DFT results

At the r2SCAN with the coupling to phonons level, D022 VNi3 in I4/mmm shows a Sommerfeld coefficient γ in r2SCAN of 6.07 mJ/(mol K²).